Calculated properties

Within r2SCAN meta-GGA, a Ga atom (bonded to 4 O; 3.85 Å from the defect) at interstitial H (charge +1; as a hydroxyl; nearest metals Zn at 2.3 Å, Ga at 2.5 Å, Zn at 2.6 Å, Ga at 2.7 Å and Zn at 3.4 Å) in InGaZnO4 (amorphous) (remark: not checked against measurements; a learned potential made the glass; without the cell's charged background, about 0.2 eV higher per unit of positive charge; with the core hole its sign may differ) is found to have a ΔEB(Ga 1s, initial state) with respect to the pristine-film Ga average of 0.22 eV and an initial-state ΔBE(Ga 1s) vs. the same atom without the defect of -0.03 eV.